Calculated properties

Within r2SCAN meta-GGA, rhombohedral DyAlO3 (dysprosium aluminate) [No. 167] is found to have a formation energy of -3.50 eV atom⁻¹. As measured, DyAlO3 (perovskite, Pnma) has a formation enthalpy of -1794.6 kJ/mol, or -3.72 eV/atom (298 K).
trigonal YZr3Al8 [No. 156] was studied in DFT (PBEsol), where its formation energy equals -0.53 eV atom⁻¹.
monoclinic ordered Hf2.5Zr0.5C [No. 12] was studied in HSE06 hybrid DFT, where its formation energy equals -0.48 eV atom⁻¹.
rhombohedral SrNiSi2 [No. 160] was studied in r2SCAN meta-GGA, where its formation energy equals -0.51 eV atom⁻¹.
Within PET-OMat-S (machine-learned potential), monoclinic Zn7Sn3 [No. 12] is found to have a formation energy of 0.09 eV atom⁻¹.
Within r2SCAN meta-GGA, rhombohedral GeCd2Zn3O6 [No. 146] is found to have a formation energy of -1.38 eV atom⁻¹.
rhombohedral ordered Mg0.5Cd1.5PbO4 [No. 166] was studied in r2SCAN meta-GGA, where its formation energy equals -1.35 eV atom⁻¹.
trigonal In2AlP2Sb [No. 164] was studied in PBEsol+D3 (remark: doubtful: it includes the strain energy of another functional's geometry), where its formation energy equals -0.13 eV atom⁻¹.
Within rev-vdW-DF2, tetragonal TiNbIn [No. 107] (remark: doubtful: it includes the strain energy of another functional's geometry) is found to have a formation energy of -0.03 eV atom⁻¹.
Within DFT (PBEsol), Mg5Zr3 [I4/mmm] is found to have a formation energy of 0.09 eV atom⁻¹.
InGa2NAs2 [Imm2] was studied in rMS-RPBEl, where its formation energy equals -0.03 eV atom⁻¹.
tetragonal BaAlGeF [No. 129] was studied in HSE06 hybrid DFT, where its formation energy equals -1.82 eV atom⁻¹.
Within DFT (PBEsol), orthorhombic Pb2BiInS5 [No. 36] is found to have a formation energy of -0.52 eV atom⁻¹.
Within SevenNet-l3i5 (machine-learned potential), tetragonal NaBiF4 (sodium bismuth fluoride) [No. 123] is found to have a formation energy of -2.64 eV atom⁻¹.
Within DFT (PBEsol), tetragonal Ti2NbSb [No. 123] is found to have a formation energy of -0.40 eV atom⁻¹.
Within DFT (PBEsol), trigonal CdTiTeO6 [No. 149] is found to have a formation energy of -1.78 eV atom⁻¹.
orthorhombic Ba2PdO4 [No. 65] was studied in DFT-LDA, where its formation energy equals -1.94 eV atom⁻¹.
cubic LaCu3B [No. 221] was studied in r2SCAN meta-GGA, where its formation energy equals 0.01 eV atom⁻¹.
tetragonal Zr3Pd4Bi2As2 [No. 121] was studied in DFT (PBEsol), where its formation energy equals -0.60 eV atom⁻¹.
Within DFT-LDA, tetragonal Li4OCl2 [No. 139] is found to have a formation energy of -2.05 eV atom⁻¹.
cubic Na2TaBiO6 [No. 225] was studied in LAK (remark: doubtful: it includes the strain energy of another functional's geometry), where its formation energy equals -2.05 eV atom⁻¹.
Within HSE06 hybrid DFT, tetragonal ordered ZrSe0.25S0.75 [No. 107] is found to have a formation energy of -1.55 eV atom⁻¹.
Within HSE06 hybrid DFT, trigonal Mo3IrCuAl3 [No. 156] (remark: doubtful: it includes the strain energy of another functional's geometry) is found to have a formation energy of -0.12 eV atom⁻¹.
orthorhombic LaBr2Cl [No. 63] was studied in r2SCAN meta-GGA, where its formation energy equals -2.54 eV atom⁻¹.
Within DFT-LDA, orthorhombic SrSnO3 (strontium stannate) [No. 63] (remark: doubtful: it includes the strain energy of another functional's geometry) is found to have a formation energy of -2.62 eV atom⁻¹.
Within r2SCAN meta-GGA, monoclinic Cu5Sn [No. 12] is found to have a formation energy of 0.05 eV atom⁻¹.
Within SevenNet-l3i5 (machine-learned potential), Sc4Sb3Se [Pm-3m] is found to have a formation energy of -1.11 eV atom⁻¹.
Within DFT (PBEsol), tetragonal Ti4N5 [No. 87] is found to have a formation energy of -1.66 eV atom⁻¹.
tetragonal Pt4Ag6LiAu [No. 139] was studied in vdW-DF (remark: doubtful: it includes the strain energy of another functional's geometry), where its formation energy equals 0.01 eV atom⁻¹.
cubic Y3Al [No. 221] was studied in PET-OMAD-S (machine-learned potential), where its formation energy equals -0.20 eV atom⁻¹.
trigonal Pt2Ga2Al [No. 164] was studied in PET-OMat-S (machine-learned potential), where its formation energy equals -0.73 eV atom⁻¹.
monoclinic ordered Sr0.5Ca0.5S2 [No. 13] was studied in r2SCAN+rVV10, where its formation energy equals -1.65 eV atom⁻¹.